Mn3Ge (Pm-3m) by LDA -> density of states within about 0.4 eV of the Fermi level 1.233 states/eV per atom, spin polarisation near the Fermi level 50.41 %, largest spin moment on one atom 1.569 μB; vs lab value: Mn3Ge (hexagonal, P63/mmc): ordered moment = 2 μB (for Mn, neutron diffraction)
CrPd9Au2 (P4/mmm), neutral interstitial He atom, simulation box of 24 atoms by r2SCAN (remark: not the ground state) -> density of states within about 0.4 eV of the Fermi level 1.032 states/eV per atom, spin polarisation near the Fermi level 19.27 %, net spin moment of the cell 6.599 μB, largest spin moment on one atom 3.166 μB
Be12Fe (I4/mmm), Cu substituting for Fe, 1 in 4 by MACE-MPA-0 (machine-learned potential) -> substitution energy 1.11 eV
SrTa2V2O11 (Cm), substitutional Zr impurity at the Ta site (site 2 of 2), 1/4 substitution by HISS (remark: doubtful) -> calculated widest gap near the Fermi level 3.463 eV
Rh3Cu7 (C2/m), (110) surface, 14.1 Å film by r2SCAN -> work function 4.71 eV
CsBiSTe (R3m), (11-20) surface, 6.5 Å film by PBEsol -> electron affinity 3.55 eV
Ca2Zn2In (P4/mbm), substitutional Sn impurity at the In site, 1/6 substitution by OFR2 (remark: doubtful: it includes the strain energy of another functional's geometry) -> substitution energy -0.26 eV
V4Ga2BC (Pm) by MS-B86bl (remark: doubtful: it includes the strain energy of another functional's geometry) -> energy of mixing from V2GaC and V2GaB in the R3m structure -9.943 meV/atom